Calculations on the etch step (*O)2SiF2 + HF(g) + H2O(g) → (*O)SiF3 + *OH + H2O(g) (HF breaking the Si-O back bond, with H2O as the proton's relay) on amorphous SiO2 with 4.1 F per nm² (at the Si that starts bonded to F at 1.56, F at 1.58, O at 1.60 and O at 1.61 Å, whose 1.61 Å bond breaks, 1.45 nm² cell) with transition-state theory on HSE06-D3(BJ)//r2SCAN+rVV10 (remark: r2SCAN+rVV10 missed its lab check on barriers; one patch of a glass that a learned potential made; one site of one small amorphous model; the products lie above the transition state; the surface is metastable, as it has a lower form) yield a log10(k/s⁻¹) for barrier crossing from the adsorbed state at 25 °C of 4.3, a log10(k/s⁻¹) for barrier crossing from the adsorbed state at 250 °C of 7.0 and a log10(k/s⁻¹) for barrier crossing from the adsorbed state at 600 °C of 8.3.

Calculations on the reaction Ge-H* + AlMe2(OiPr) → Ge-AlMe(OiPr)* + CH4 (ligand exchange on a hydrogen-ended surface) on H-terminated Ge(100)-(2×1) with one H per dimer atom (cell cross-section 1.28 nm² parallel to the surface) with transition-state theory on HSE06-D3(BJ)//r2SCAN+rVV10 (remark: not checked against measurements) yield a log10(k/s⁻¹) from the adsorbed state at 100 °C of -0.5, a log10(k/s⁻¹) from the adsorbed state at 200 °C of 2.4, a log10(k/s⁻¹) from the adsorbed state at 300 °C of 4.2 and a log10(k/s⁻¹) from the adsorbed state at 400 °C of 5.5.

With transition-state theory on RPBE//r2SCAN+rVV10, we obtain for the reaction GeH3* → GeH2* + H* (decomposition of an adsorbed fragment; the group's H moves to a surface Si atom that is three or more bonds from its site, and its Ge atom bonds to a surface Si atom that is two bonds from its site) at the two atoms of one dimer (Si-GeH3 and Si-H) on otherwise uncovered Si(001)-2×1 surface, one P atom buried just below the reacting site (cell cross-section 2.36 nm² parallel to the surface) (remark: r2SCAN+rVV10 missed its lab check on barriers; a bare dimer is flat rather than buckled in some state; its electronic state is in doubt) a base-10 logarithm of the barrier-crossing rate constant in s⁻¹ at 400 °C of 7.1, a base-10 logarithm of the barrier-crossing rate constant in s⁻¹ at 600 °C of 8.4, a base-10 logarithm of the barrier-crossing rate constant in s⁻¹ at 800 °C of 9.3 and a base-10 logarithm of the barrier-crossing rate constant in s⁻¹ at 1000 °C of 9.8.

With transition-state theory on r2SCAN+rVV10, we obtain for the reaction O-H* + AlEt3 → O-AlEt2* + C2H6 (first ligand exchange) on hydroxylated monoclinic ZrO2(001) with 7.5 bridging OH/nm² (cell cross-section 1.07 nm² parallel to the surface) (remark: this method missed its lab check on barriers) a log10(k/s⁻¹) from the adsorbed state at 100 °C of 9.7, a log10(k/s⁻¹) from the adsorbed state at 200 °C of 10.2, a log10(k/s⁻¹) from the adsorbed state at 300 °C of 10.6 and a log10(k/s⁻¹) from the adsorbed state at 400 °C of 10.9.

With transition-state theory on HSE06-D3(BJ)//r2SCAN+rVV10, we obtain for the reaction PH3(g) → PH2* + H* (dissociative adsorption) at two neighbouring rebonded atoms at a step's foot (bare Si and bare Si) on clean Si(001)-(2×1) with rebonded SB steps (cell cross-section 4.73 nm² parallel to the surface) (remark: r2SCAN+rVV10 missed its lab check on barriers; other bonds change too; the steps were kept buckled, though a level form with spins is lower in some methods) a log10(k/s⁻¹) from the adsorbed state at 400 °C of 11.0, a log10(k/s⁻¹) from the adsorbed state at 600 °C of 11.3, a log10(k/s⁻¹) from the adsorbed state at 800 °C of 11.5 and a log10(k/s⁻¹) from the adsorbed state at 1000 °C of 11.6.

Calculations on the etch step *AlI2 + *I → AlI3(g) (the Al is an adatom, and takes I from the terrace) on Al(111) at a terrace loading of 0.9 I/nm² (simulation cell with a 1.10 nm² cross-section parallel to the surface) with transition-state theory on RPBE//r2SCAN+rVV10 (remark: not checked against measurements; a higher saddle may lie on the way; the products lie above the transition state) yield a log10 of the first-order rate constant k (s⁻¹) for crossing the barrier at 25 °C of 11.3, a log10 of the first-order rate constant k (s⁻¹) for crossing the barrier at 250 °C of 11.7 and a log10 of the first-order rate constant k (s⁻¹) for crossing the barrier at 600 °C of 11.9.

With transition-state theory on rev-vdW-DF2//r2SCAN+rVV10, we obtain for the reaction Ti(NMe2)4 → Ti(NMe2)3* + NMe2* (dissociative adsorption) on uncovered Cu(111) surface (cell cross-section 0.88 nm² parallel to the surface) (remark: r2SCAN+rVV10 missed its lab check on barriers; crowded by its periodic images) a log10(k/s⁻¹) from the adsorbed state at 100 °C of 3.6, a log10(k/s⁻¹) from the adsorbed state at 200 °C of 5.5, a log10(k/s⁻¹) from the adsorbed state at 300 °C of 6.7 and a log10(k/s⁻¹) from the adsorbed state at 400 °C of 7.6.

Calculations on the reaction Ge2H6(g) + H* → GeH3* + GeH4(g) (exchange with a surface group; the molecule's Ge atom gives one of its own H atoms to the leaving group, and takes the surface's) at a surface Si atom on H-covered Si0.5Ge0.5(001)-2×1, coherently strained to Si (−2.0% in-plane strain) (cell cross-section 2.36 nm² parallel to the surface) with transition-state theory on ωB97M-V//r2SCAN+rVV10 (remark: not checked against measurements; a lower path may exist; one random arrangement of the alloy) yield a log10(k/s⁻¹) from the adsorbed state at 800 °C of 4.5 and a log10(k/s⁻¹) from the adsorbed state at 1000 °C of 5.9.

With transition-state theory on HSE06-D3(BJ)//r2SCAN+rVV10, we obtain for the etch step *Al + *OH + HF(g) → *Al-F + H2O(g) (HF turning OH into H2O) on hydroxylated α-Al2O3(0001), with 5.1 terminal OH and 5.1 bridging OH per nm² (simulation cell with a 1.37 nm² cross-section parallel to the surface) (remark: not checked against measurements; the products lie above the transition state) a log10(k/s⁻¹) from the adsorbed state at 25 °C of 9.2, a log10(k/s⁻¹) from the adsorbed state at 250 °C of 10.6 and a log10(k/s⁻¹) from the adsorbed state at 600 °C of 11.3.

With transition-state theory on ωB97M-V//r2SCAN+rVV10, we obtain for the reaction N-BCl2* + NH3 + NH3 → N-BCl(NH2)* + NH3·HCl (co-reactant's ligand exchange; following N-H* + BCl3 → N-BCl2* + HCl; the grafted B is bonded to one NH of the surface) on β-Si3N4(0001) with 6.0 NH2 and 6.0 NH per nm² (1.50 nm² cell) (remark: r2SCAN+rVV10 missed its lab check on barriers; the products lie above the transition state) a log10(k/s⁻¹) from the adsorbed state at 100 °C of 6.5, a log10(k/s⁻¹) from the adsorbed state at 200 °C of 7.8, a log10(k/s⁻¹) from the adsorbed state at 300 °C of 8.7 and a log10(k/s⁻¹) from the adsorbed state at 400 °C of 9.3.

Calculations on the etch step *GaF + *N + HF(g) + H2O(g) → *GaF-F + *N-H + H2O(g) (HF splitting its H-F bond over GaF and N, with H2O as the proton's relay) on GaN(10-10), with one F on each top Ga and one H on each top N (0.99 nm² cell) with transition-state theory on HSE06-D3(BJ)//r2SCAN+rVV10 (remark: not checked against measurements) yield a log10(k/s⁻¹) from the adsorbed state at 25 °C of -29.8, a log10(k/s⁻¹) from the adsorbed state at 250 °C of -12.3 and a log10(k/s⁻¹) from the adsorbed state at 600 °C of -3.0.

Calculations on the etch step *ReF5 + *F → ReF6(g) (the Re is an adatom, and takes F from the terrace) on Re(0001) at a terrace loading of 8.6 F/nm² (simulation cell with a 1.05 nm² cross-section parallel to the surface) with transition-state theory on RPBE//r2SCAN+rVV10 (remark: not checked against measurements; the products lie above the transition state) yield a log10 of the first-order rate constant k (s⁻¹) for crossing the barrier at 25 °C of -11.0, a log10 of the first-order rate constant k (s⁻¹) for crossing the barrier at 250 °C of -0.9 and a log10 of the first-order rate constant k (s⁻¹) for crossing the barrier at 600 °C of 4.4.

With transition-state theory on rev-vdW-DF2//r2SCAN+rVV10, we obtain for the etch step *MoF3 + *F → MoF4(g) (the Mo is an adatom, and takes F from the terrace) on Mo(110) with 0.9 F per nm² on its terrace (1.12 nm² cell) (remark: not checked against measurements; a structure isn't fully relaxed; the path was followed in a higher electronic state; the products lie above the transition state) a log10 of the first-order rate constant k (s⁻¹) for crossing the barrier at 25 °C of 5.4, a log10 of the first-order rate constant k (s⁻¹) for crossing the barrier at 250 °C of 8.5 and a log10 of the first-order rate constant k (s⁻¹) for crossing the barrier at 600 °C of 10.2.

Calculations on the ligand transfer F* + Si(CH3)4 → CH3* + SiF(CH3)3, which hands CH3 to a top In atom (originally bonded to 6 F) on (01-12) facet of InF3 (simulation cell with a 1.17 nm² cross-section parallel to the surface) with transition-state theory on rev-vdW-DF2//r2SCAN+rVV10 (remark: r2SCAN+rVV10 missed its lab check on barriers; a lower path may exist) yield a log10(k/s⁻¹) from the adsorbed state at 150 °C of 3.8, a log10(k/s⁻¹) from the adsorbed state at 250 °C of 5.5 and a log10(k/s⁻¹) from the adsorbed state at 350 °C of 6.6.

Calculations on the reaction SiH2Cl* → SiHCl* + H* (decomposition of an adsorbed fragment; the group's H moves to a surface Si atom that is three or more bonds from its site, and its Si atom bonds to a surface Si atom that is two bonds from its site) at the two atoms of one dimer (Si-SiH2Cl and Si-Cl) on otherwise uncovered Si(001)-2×1 surface, one C atom buried just below the reacting site (cell cross-section 2.36 nm² parallel to the surface) with transition-state theory on rev-vdW-DF2//r2SCAN+rVV10 (remark: r2SCAN+rVV10 missed its lab check on barriers) yield a base-10 logarithm of the barrier-crossing rate constant in s⁻¹ at 400 °C of 6.3, a base-10 logarithm of the barrier-crossing rate constant in s⁻¹ at 600 °C of 7.8, a base-10 logarithm of the barrier-crossing rate constant in s⁻¹ at 800 °C of 8.7 and a base-10 logarithm of the barrier-crossing rate constant in s⁻¹ at 1000 °C of 9.3.

With transition-state theory on rev-vdW-DF2//r2SCAN+rVV10, we obtain for the reaction Sn (adatom) + Si (top layer) → Sn (top layer) + Si (adatom) (an adatom's exchange into the top layer) on clean Si(001)-2×1 (2.36 nm² cell) (remark: not checked against measurements; a bare dimer is flat rather than buckled in some state; a structure isn't fully relaxed; its electronic state is in doubt) a base-10 logarithm of the barrier-crossing rate constant in s⁻¹ at 400 °C of 3.9, a base-10 logarithm of the barrier-crossing rate constant in s⁻¹ at 600 °C of 6.0, a base-10 logarithm of the barrier-crossing rate constant in s⁻¹ at 800 °C of 7.2 and a base-10 logarithm of the barrier-crossing rate constant in s⁻¹ at 1000 °C of 8.1.